ωB97M-V/SMD//B3LYP-D4 gives the aqueous oxidation of the Ge-Si bond of Ge(OH)3-SiH3 (a cluster model of SiGe) by H2O2 with NH3 (3 further explicit waters, etchant at 1 mol/L, its parts already together, multistep oxidation) (remark: this method missed its lab check; the change with temperature is unreliable; ωB97M-V's barriers for Ge and SiGe are far above those from measured etch rates) a ΔG‡(80 °C, largest rise from reactants or any earlier minimum) of 64.3 kJ mol⁻¹ and a common logarithm of the transition-state theory (TST) rate per bond per second with 1 molar pre-associated etchant at 80 °C of 3.4.
rev-vdW-DF2 gives the band of the Si-O stretch of OH bonded to Si (mixed with the bend of OH bonded to Si; motion of the slab's own bonds; the lower in wavenumber of 2 such; one mode per cell) at the reacting site after the step H2O(g) → OH* + H* (at the two atoms of one dimer (bare Si and bare Ge)) on otherwise H-covered Si(001)-2×1 (2.4 nm² cell) (remark: the product may have lower forms) an average length of the stretching bonds of 1.677 angstrom.
r2SCAN-D4//ωB97X-D3(BJ) predicts that the ligand redistribution HfI$_{4}$(g) + TiCl$_{4}$(g) → HfClI$_{3}$(g) + TiCl$_{3}$I(g) (remark: not checked against measurements; a lower saddle may exist) has an enthalpy change at 298 K from the separated reactants to the singlet activated complex of step 2 of 2 of 1.5 kJ mol⁻¹.
r²SCAN predicts that scandium at the coincidence-lattice interface of molybdenum (110) with the nitrogen-terminated (111) face of TiN (areal solute density 1/0.98 nm⁻², commensurate 14:13 surface cells, θ = 0.8°, ε(TiN) = 0.2%, -2.7%) (remark: this method missed its lab check; an idealized interface, with no sites tried inside the TiN; the fracture surfaces are metastable) has a Rice-Wang strengthening energy per solute atom (positive = strengthening, negative = embrittling), solute remaining on the Mo surface of 0.51 eV and a Δ(2γ_int), solute on the Mo fracture surface of 0.08 J m-2.